[rev-vdW-DF2] CdCsInP2 (space group C2/m, No. 12), (1 0 0) face, 20.5 Å slab (remark: doubtful: it includes the strain energy of another functional's geometry): surface energy σ = 0.35 J m⁻²
[GGA-PBEsol] CdMgO4Zn2 (space group Amm2, No. 38), Ni-on-Zn substitution, 1 out of 8: calculated highest occupied to lowest unoccupied eigenvalue gap = 0.000 eV
[LDA] RuSiTi (space group Pnma, No. 62), Sb-on-Si substitution, dopant: Sb, 25%: density of states N(E) averaged over approximately E_F ± 0.4 eV = 0.634 states/eV per atom
[GGA-PBEsol] Al5Ga (space group P-6m2, No. 187) (remark: doubtful): density of states N(E) averaged over approximately E_F ± 0.2 eV = 0.375 states/eV per atom
[MACE-MPA-0 (machine-learned potential)] Cd2MgO3 (space group Cmc2_1, No. 36): formation energy from the elements = -1.69 eV atom⁻¹
[GGA-PBEsol] Li2SiZn (space group P6_3/mmc, No. 194), (0001) face, 8.1 Å slab: density of states N(E) averaged over approximately E_F ± 0.2 eV = 0.107 states/eV per atom
[DD-r2SCANH] AuLa2LiO2Te2 (space group P-4m2, No. 115): calculated widest DOS gap near the Fermi level E_F = 2.247 eV, calculated highest occupied to lowest unoccupied eigenvalue gap = 2.247 eV
[HSEsol] GeMnNi4 (space group C2/m, No. 12), (1 0 0) face, 15.0 Å slab: workfunction = 3.99 eV